Simulation summary

According to scalar-relativistic r2SCAN, the isolated neutral Fe–Rh diatomic system (energetically lowest electronic state obtained) has a relative energy E_rel of the second-lowest vs. the lowest electronic configuration found at 1.1 Å of 0.09 eV, a relative energy E_rel of the second-lowest vs. the lowest electronic configuration found at 1.2 Å of 0.27 eV, a relative energy E_rel of the second-lowest vs. the lowest electronic configuration found at 1.3 Å of 0.23 eV, a relative energy E_rel of the second-lowest vs. the lowest electronic configuration found at 1.4 Å of 0.17 eV, a relative energy E_rel of the second-lowest vs. the lowest electronic configuration found at 1.5 Å of 0.52 eV and a relative energy E_rel of the second-lowest vs. the lowest electronic configuration found at 1.6 Å of 0.12 eV.
At the scalar-relativistic r2SCAN level, the isolated neutral Tc–La diatomic system (energetically lowest electronic state obtained) shows a relative energy E_rel of the second-lowest vs. the lowest electronic configuration found at 0.6 Å of 0.44 eV, a relative energy E_rel of the second-lowest vs. the lowest electronic configuration found at 0.7 Å of 0.74 eV, a relative energy E_rel of the second-lowest vs. the lowest electronic configuration found at 0.8 Å of 0.21 eV, a relative energy E_rel of the second-lowest vs. the lowest electronic configuration found at 0.9 Å of 0.02 eV, a relative energy E_rel of the second-lowest vs. the lowest electronic configuration found at 1.8 Å of 0.36 eV and a relative energy E_rel of the second-lowest vs. the lowest electronic configuration found at 2 Å of 0.35 eV.
At the scalar-relativistic r2SCAN level, an isolated pair of neutral Zn and Sr atoms (lowest electronic state found) shows a relative energy E_rel of the second-lowest vs. the lowest electronic configuration found at 1.5 Å of 0.78 eV, a relative energy E_rel of the second-lowest vs. the lowest electronic configuration found at 1.6 Å of 0.63 eV, a relative energy E_rel of the second-lowest vs. the lowest electronic configuration found at 1.8 Å of 0.29 eV, a relative energy E_rel of the second-lowest vs. the lowest electronic configuration found at 2 Å of 0.05 eV, a relative energy E_rel of the second-lowest vs. the lowest electronic configuration found at 2.2 Å of 0.39 eV and a relative energy E_rel of the second-lowest vs. the lowest electronic configuration found at 2.4 Å of 0.40 eV.
According to scalar-relativistic r2SCAN, the isolated neutral Be–V diatomic system (energetically lowest electronic state obtained) has a relative energy E_rel of the second-lowest vs. the lowest electronic configuration found at 1.2 Å of 0.52 eV, a relative energy E_rel of the second-lowest vs. the lowest electronic configuration found at 1.3 Å of 0.03 eV, a relative energy E_rel of the second-lowest vs. the lowest electronic configuration found at 1.4 Å of 0.04 eV, a relative energy E_rel of the second-lowest vs. the lowest electronic configuration found at 1.5 Å of 0.05 eV, a relative energy E_rel of the second-lowest vs. the lowest electronic configuration found at 1.6 Å of 0.21 eV and a relative energy E_rel of the second-lowest vs. the lowest electronic configuration found at 1.8 Å of 0.12 eV.
According to scalar-relativistic r2SCAN, the isolated neutral S–Ca diatomic system (energetically lowest electronic state obtained) has a relative energy E_rel of the second-lowest vs. the lowest electronic configuration found at 0.8 Å of 0.57 eV, a relative energy E_rel of the second-lowest vs. the lowest electronic configuration found at 0.9 Å of 0.29 eV, a relative energy E_rel of the second-lowest vs. the lowest electronic configuration found at 1 Å of 0.71 eV, a relative energy E_rel of the second-lowest vs. the lowest electronic configuration found at 1.1 Å of 0.09 eV, a relative energy E_rel of the second-lowest vs. the lowest electronic configuration found at 1.2 Å of 0.42 eV and a relative energy E_rel of the second-lowest vs. the lowest electronic configuration found at 1.3 Å of 0.12 eV.
At the scalar-relativistic r2SCAN level, the isolated neutral F–Hg diatomic system (energetically lowest electronic state obtained) shows a relative energy E_rel of the second-lowest vs. the lowest electronic configuration found at 0.8 Å of 0.58 eV, a relative energy E_rel of the second-lowest vs. the lowest electronic configuration found at 0.9 Å of 0.72 eV, a relative energy E_rel of the second-lowest vs. the lowest electronic configuration found at 1 Å of 0.65 eV and a relative energy E_rel of the second-lowest vs. the lowest electronic configuration found at 1.1 Å of 0.32 eV.
According to scalar-relativistic r2SCAN, an isolated pair of neutral Rh atoms (lowest electronic state found) has a relative energy E_rel of the second-lowest vs. the lowest electronic configuration found at 1.5 Å of 0.27 eV, a relative energy E_rel of the second-lowest vs. the lowest electronic configuration found at 1.6 Å of 0.65 eV, a relative energy E_rel of the second-lowest vs. the lowest electronic configuration found at 1.8 Å of 0.39 eV and a relative energy E_rel of the second-lowest vs. the lowest electronic configuration found at 2 Å of 0.26 eV.
At the scalar-relativistic r2SCAN level, an isolated pair of neutral Cu and Hf atoms (lowest electronic state found) shows a relative energy E_rel of the second-lowest vs. the lowest electronic configuration found at 1.6 Å of 0.07 eV, a relative energy E_rel of the second-lowest vs. the lowest electronic configuration found at 1.8 Å of 0.01 eV, a relative energy E_rel of the second-lowest vs. the lowest electronic configuration found at 2 Å of 0.04 eV and a relative energy E_rel of the second-lowest vs. the lowest electronic configuration found at 2.2 Å of 0.09 eV.
At the scalar-relativistic r2SCAN level, an isolated pair of neutral Cl and As atoms (lowest electronic state found) shows a relative energy E_rel of the second-lowest vs. the lowest electronic configuration found at 0.7 Å of 0.87 eV.
At the scalar-relativistic r2SCAN level, the isolated neutral Ag–Tl diatomic system (energetically lowest electronic state obtained) shows a relative energy E_rel of the second-lowest vs. the lowest electronic configuration found at 1.5 Å of 0.47 eV, a relative energy E_rel of the second-lowest vs. the lowest electronic configuration found at 1.6 Å of 0.02 eV, a relative energy E_rel of the second-lowest vs. the lowest electronic configuration found at 1.8 Å of 0.56 eV and a relative energy E_rel of the second-lowest vs. the lowest electronic configuration found at 2 Å of 0.90 eV.
According to scalar-relativistic r2SCAN, an isolated pair of neutral N and As atoms (lowest electronic state found) has a relative energy E_rel of the second-lowest vs. the lowest electronic configuration found at 0.125 Å of 0.25 eV, a relative energy E_rel of the second-lowest vs. the lowest electronic configuration found at 0.15 Å of 0.11 eV, a relative energy E_rel of the second-lowest vs. the lowest electronic configuration found at 0.2 Å of 0.59 eV, a relative energy E_rel of the second-lowest vs. the lowest electronic configuration found at 0.25 Å of 0.81 eV, a relative energy E_rel of the second-lowest vs. the lowest electronic configuration found at 0.3 Å of 0.35 eV and a relative energy E_rel of the second-lowest vs. the lowest electronic configuration found at 0.35 Å of 0.81 eV.
According to scalar-relativistic r2SCAN, the isolated neutral V–Lu diatomic system (energetically lowest electronic state obtained) has a relative energy E_rel of the second-lowest vs. the lowest electronic configuration found at 2 Å of 0.06 eV and a relative energy E_rel of the second-lowest vs. the lowest electronic configuration found at 2.2 Å of 0.44 eV.
At the scalar-relativistic r2SCAN level, the isolated neutral He–Te diatomic system (energetically lowest electronic state obtained) shows a relative energy E_rel of the second-lowest vs. the lowest electronic configuration found at 3 Å of 0.09 eV.
According to scalar-relativistic r2SCAN, an isolated pair of neutral Rb and Os atoms (lowest electronic state found) has a relative energy E_rel of the second-lowest vs. the lowest electronic configuration found at 0.35 Å of 0.74 eV, a relative energy E_rel of the second-lowest vs. the lowest electronic configuration found at 0.4 Å of 0.38 eV, a relative energy E_rel of the second-lowest vs. the lowest electronic configuration found at 1 Å of 0.44 eV, a relative energy E_rel of the second-lowest vs. the lowest electronic configuration found at 1.4 Å of 0.35 eV, a relative energy E_rel of the second-lowest vs. the lowest electronic configuration found at 1.5 Å of 0.21 eV and a relative energy E_rel of the second-lowest vs. the lowest electronic configuration found at 1.6 Å of 0.61 eV.
At the scalar-relativistic r2SCAN level, an isolated pair of neutral Al and Ar atoms (lowest electronic state found) shows a relative energy E_rel of the second-lowest vs. the lowest electronic configuration found at 0.35 Å of 0.43 eV, a relative energy E_rel of the second-lowest vs. the lowest electronic configuration found at 0.5 Å of 0.77 eV, a relative energy E_rel of the second-lowest vs. the lowest electronic configuration found at 0.6 Å of 0.51 eV, a relative energy E_rel of the second-lowest vs. the lowest electronic configuration found at 0.8 Å of 0.92 eV, a relative energy E_rel of the second-lowest vs. the lowest electronic configuration found at 0.9 Å of 0.06 eV and a relative energy E_rel of the second-lowest vs. the lowest electronic configuration found at 1 Å of 0.89 eV.
According to scalar-relativistic r2SCAN, the isolated neutral P–Rb diatomic system (energetically lowest electronic state obtained) has a relative energy E_rel of the second-lowest vs. the lowest electronic configuration found at 0.25 Å of 0.39 eV, a relative energy E_rel of the second-lowest vs. the lowest electronic configuration found at 0.3 Å of 0.08 eV, a relative energy E_rel of the second-lowest vs. the lowest electronic configuration found at 0.35 Å of 0.11 eV, a relative energy E_rel of the second-lowest vs. the lowest electronic configuration found at 0.5 Å of 0.18 eV, a relative energy E_rel of the second-lowest vs. the lowest electronic configuration found at 0.6 Å of 0.35 eV and a relative energy E_rel of the second-lowest vs. the lowest electronic configuration found at 0.9 Å of 0.11 eV.
According to scalar-relativistic r2SCAN, an isolated pair of neutral O and Rh atoms (lowest electronic state found) has a relative energy E_rel of the second-lowest vs. the lowest electronic configuration found at 0.2 Å of 0.61 eV, a relative energy E_rel of the second-lowest vs. the lowest electronic configuration found at 0.25 Å of 0.98 eV, a relative energy E_rel of the second-lowest vs. the lowest electronic configuration found at 0.6 Å of 0.09 eV, a relative energy E_rel of the second-lowest vs. the lowest electronic configuration found at 0.7 Å of 0.36 eV, a relative energy E_rel of the second-lowest vs. the lowest electronic configuration found at 0.8 Å of 0.41 eV and a relative energy E_rel of the second-lowest vs. the lowest electronic configuration found at 0.9 Å of 0.30 eV.
According to scalar-relativistic r2SCAN, the isolated neutral K–Sr diatomic system (energetically lowest electronic state obtained) has a relative energy E_rel of the second-lowest vs. the lowest electronic configuration found at 0.25 Å of 0.98 eV, a relative energy E_rel of the second-lowest vs. the lowest electronic configuration found at 0.3 Å of 0.96 eV, a relative energy E_rel of the second-lowest vs. the lowest electronic configuration found at 0.35 Å of 0.42 eV, a relative energy E_rel of the second-lowest vs. the lowest electronic configuration found at 0.6 Å of 0.90 eV, a relative energy E_rel of the second-lowest vs. the lowest electronic configuration found at 0.7 Å of 0.11 eV and a relative energy E_rel of the second-lowest vs. the lowest electronic configuration found at 0.8 Å of 0.43 eV.
According to scalar-relativistic r2SCAN, the isolated neutral Si–Br diatomic system (energetically lowest electronic state obtained) has a relative energy E_rel of the second-lowest vs. the lowest electronic configuration found at 0.7 Å of 0.13 eV, a relative energy E_rel of the second-lowest vs. the lowest electronic configuration found at 0.8 Å of 0.41 eV and a relative energy E_rel of the second-lowest vs. the lowest electronic configuration found at 0.9 Å of 1 eV.
At the scalar-relativistic r2SCAN level, the isolated neutral Ar–Ga diatomic system (energetically lowest electronic state obtained) shows a relative energy E_rel of the second-lowest vs. the lowest electronic configuration found at 3 Å of 0.44 eV and a relative energy E_rel of the second-lowest vs. the lowest electronic configuration found at 3.25 Å of 0.26 eV.
According to scalar-relativistic r2SCAN, an isolated pair of neutral Cr and Ga atoms (lowest electronic state found) has a relative energy E_rel of the second-lowest vs. the lowest electronic configuration found at 1.8 Å of 0.64 eV, a relative energy E_rel of the second-lowest vs. the lowest electronic configuration found at 2 Å of 0.31 eV, a relative energy E_rel of the second-lowest vs. the lowest electronic configuration found at 2.2 Å of 0.09 eV and a relative energy E_rel of the second-lowest vs. the lowest electronic configuration found at 2.4 Å of 0.14 eV.
According to scalar-relativistic r2SCAN, the isolated neutral Al–Cr diatomic system (energetically lowest electronic state obtained) has a relative energy E_rel of the second-lowest vs. the lowest electronic configuration found at 2 Å of 0.36 eV, a relative energy E_rel of the second-lowest vs. the lowest electronic configuration found at 2.2 Å of 0.13 eV and a relative energy E_rel of the second-lowest vs. the lowest electronic configuration found at 2.4 Å of 0.08 eV.
At the scalar-relativistic r2SCAN level, the isolated neutral C–V diatomic system (energetically lowest electronic state obtained) shows a relative energy E_rel of the second-lowest vs. the lowest electronic configuration found at 1.4 Å of 0.48 eV.
At the scalar-relativistic r2SCAN level, the isolated neutral Li–Ru diatomic system (energetically lowest electronic state obtained) shows a relative energy E_rel of the second-lowest vs. the lowest electronic configuration found at 0.35 Å of 0.66 eV, a relative energy E_rel of the second-lowest vs. the lowest electronic configuration found at 0.4 Å of 0.10 eV, a relative energy E_rel of the second-lowest vs. the lowest electronic configuration found at 0.45 Å of 0.36 eV, a relative energy E_rel of the second-lowest vs. the lowest electronic configuration found at 0.5 Å of 0.75 eV, a relative energy E_rel of the second-lowest vs. the lowest electronic configuration found at 1.3 Å of 0.53 eV and a relative energy E_rel of the second-lowest vs. the lowest electronic configuration found at 1.4 Å of 0.11 eV.